First-principles data

We ran DFT-PBEsol on hexagonal Sn3Rh2RuU3 in No. 174 and found that its energy of formation is -0.32 eV/atom.
We ran DFT-r2SCAN on the (100) facet of tetragonal RhMoZr6 in No. 139 (7.0 Å thick) and found that its work function is 3.95 eV.
We ran r²SCAN+rVV10 on tetragonal NiCo2Y3 in No. 123 and found that its volume is 19.1 Å³/atom.
We ran DFT-PBEsol on Si at the Ga position (Si_Ga) (next to 4 Cu, 9 Ga and 1 Sc) in monoclinic Ga7Cu5Sc in No. 8 (1/14 substitution) and found that its substitution energy is 0.40 eV.
We ran HSE06+D3(BJ) on a neutral Ga interstitial in InGa7Se4S4 in Pm (32-atom cell, from the pure elements) (remark: doubtful: it includes the strain energy of another functional's geometry) and found that its defect formation energy is 2.03 eV.
When the (010) facet of monoclinic BiCaO2Cl in No. 11 (6.1 Å thick) is calculated with DFT-HSE06, the electron affinity is 1.72 eV.
We ran DFT-r2SCAN on rhombohedral PtCoGe4 in No. 166 and found that its density of states within about 0.4 eV of the Fermi level is 0.286 states/eV per atom.
When the (010) facet of double perovskite NbAlCa2O6 (10.8 Å thick) is calculated with DFT-HSE06, the mean distance to the nearest neighbour is 1.954 Å, the distance between the film's outermost nuclei is 10.16 Å and the shortest distance between two atoms is 1.755 Å.
We ran mBEEF on Lu at the Sn position (Lu_Sn) (10-fold site) in hexagonal Sn3Pt2 in No. 194 (Lu doping level: 16.7%) and found that its density of states within about 0.4 eV of the Fermi level is 0.269 states/eV per atom.
We ran BEEF-vdW on Ge at the Ga position (Ge_Ga) in tetragonal GaNiPd in No. 129 (1/8 substitution) and found that its substitution energy is -0.09 eV.
We ran PBEsol+DMFT on rhombohedral TaTiCN in No. 160 and found that its largest lasting moment of a d shell in the paramagnet is 0.062 μB, its largest instantaneous moment of a d shell is 1.503 μB and its mass enhancement of the quasiparticles is 1.079.
When a neutral O vacancy (V_O) in cubic AuYBa2O6 in No. 225 (supercell size: 40 atoms, reference: pure elements) is calculated with DFT-PBEsol, the defect formation energy is 1.71 eV.
When monoclinic WMo2BaSe3 in No. 11 is calculated with PET-MAD-S 1.6 (machine-learned potential), the shear modulus (Hill average) is 28.02 GPa, the Young's modulus (Hill average) is 71.03 GPa, the highest zone-centre vibration of the computed cell is 263.1 cm⁻¹, the energy of mixing from BaMo3Se3 and BaW3Se3 in the P63/m structure is -3.448 meV/atom, the Poisson's ratio (Hill average) is 0.268 and the longitudinal speed of sound in a polycrystal is 3.369 km/s.
We ran PET-OMat-S (machine-learned potential) on AgInHfS3 in Cmcm and found that its lowest optical phonon at the zone centre (negative if imaginary) is 15.75 cm⁻¹.
When a thin (001)-oriented layer of Zn4Au2Zr3 (t_film ≈ 14 Å, surface ∥ parent {10-11}_hex, Cu replacing the outermost Zn) is calculated with DFT-HSE06, the density of states within about 0.2 eV of the Fermi level is 0.494 states/eV per atom.
We ran DFT (LDA) on a neutral As vacancy (V_As) (site 2 of 4) in rhombohedral AlGa2As3 in No. 146 (supercell size: 48 atoms, reference: pure elements) (remark: doubtful: it includes the strain energy of another functional's geometry) and found that its defect formation energy is 3.67 eV.